First-principles data

compound	symmetry	system	method	remark	lowest eigenvalue of the saddle-point elastic dipole tensor relative to the orientation-averaged ground state (positive for lattice expansion) [eV]	intermediate principal value of the saddle-point elastic dipole tensor relative to the orientation-averaged ground state (positive = expansive) [eV]	highest principal value of the activation elastic dipole tensor (saddle point minus orientation-averaged ground state, positive for expansion) [eV]
rutile tin dioxide	P42/mnm	diffusion of interstitial chlorine, path: the lowest for long-range travel along one line, charge +1	DFT (r2SCAN)	a rival form or path lies close; not checked against measurements	-14.8	-9.1	18.1
4H-silicon carbide	-	vacancy-mediated nitrogen diffusion on the carbon sublattice, path: the lowest for long-range travel within one plane, charge +2	hybrid DFT (HSE06)	a rival form or path lies close; the pair may not be bound; the supercell may bias an open shell's anisotropy; not checked against measurements	-9.0	1.6	24.0
C	Fd-3m	Cr migration by the interstitial mechanism, path: the lowest for long-range travel, charge 0	DFT (r2SCAN)	a rival form or path lies close; this method missed its lab check	-16.1	8.3	14.9
hexagonal lanthanum oxide	-	diffusion of interstitial hafnium, path: the lowest for long-range travel within one plane, charge +4	DFT (r2SCAN)	not checked against measurements	-0.8	6.6	8.1
Cu (copper)	-	vacancy-mediated zinc diffusion on the copper sublattice, path: the lowest for long-range travel	DFT (r2SCAN)	a rival form or path lies close; the same calculation in PBEsol missed its lab check	-0.4	-0.1	5.7
GaN (gallium nitride)	-	vacancy-mediated sulfur diffusion on the nitrogen sublattice, path: the lowest for long-range travel within one plane, charge +2	DFT-PBEsol	the pair may not be bound; a rival form or path lies close; not checked against measurements	-3.6	0.2	12.6
β-Si3N4	P63/m	H migration by the interstitial mechanism, path: the lowest for long-range travel along one line, charge +1	DFT-PBEsol	not checked against measurements	-8.1	-1.8	6.3
Si (silicon)	-	diffusion of interstitial potassium, path: the lowest for long-range travel, charge +1	DFT (r2SCAN)	this method missed its lab check	-12.9	8.1	8.1
ZnO (zinc oxide)	-	vacancy-mediated nitrogen diffusion on the oxygen sublattice, path: the lowest for long-range travel within one plane, charge +1	hybrid DFT (HSE06)	a rival form or path lies close; not checked against measurements	-4.7	1.3	5.4
monoclinic hafnium oxide	P21/c	diffusion of interstitial silver, path: the lowest for long-range travel, charge +1	DFT-PBEsol	a rival form or path lies close; not checked against measurements	1.1	10.4	14.6
monoclinic gallium oxide	-	diffusion of interstitial manganese, path: the lowest for long-range travel along one line, charge +2	DFT-PBEsol	a rival form or path lies close; the supercell may bias an open shell's anisotropy; not checked against measurements	-15.3	-2.9	5.1
low quartz (silica)	-	diffusion of interstitial gold, path: the lowest for long-range travel along one line, charge +1	DFT (r2SCAN)	a rival form or path lies close; not checked against measurements	-2.8	1.1	5.4
Ir (iridium)	-	vacancy-mediated vanadium diffusion on the iridium sublattice, path: the lowest for long-range travel	RPBE	a rival form or path lies close; the same calculation in PBEsol missed its lab check	-0.3	5.0	16.1
C54 titanium disilicide	-	vacancy-mediated germanium diffusion on the titanium sublattice, path: the lowest for long-range travel along one line	RPBE	a rival form or path lies close; not checked against measurements	6.6	12.3	15.0
wurtzite AlN	P63mc	O migration by the vacancy mechanism, path: the lowest for long-range travel within one plane, on N's site, paired with a vacancy of N, charge +2	DD-r²SCAN	the pair may not be bound; a rival form or path lies close; not checked against measurements	-4.3	1.3	12.1
cubic Sc2O3	Ia-3	Na migration by the interstitial mechanism, path: the lowest for long-range travel, charge +1	hybrid DFT (HSE06)	not checked against measurements	-2.2	7.6	12.4